DFT results

| Crystal | Symmetry | Theory | Result |
|---|---|---|---|
| PtCa4O6 | R-3c, No. 167 | HSE06 | calculated least direct gap 4.20 eV; calculated band gap with spin-orbit coupling 4.15 eV; calculated least direct gap with spin-orbit coupling 4.16 eV |
| WCe4O10 | I4/m, No. 87 | r2SCAN+U | field gradient Vzz (W) 0.53 ×10²¹ V/m²; field gradient's asymmetry (W) 0.00 |